formula; space group; functional; formation energy [eV/atom]
monoclinic Eu3Si2As4; P2_1/c, #14; r²SCAN+rVV10; -1.02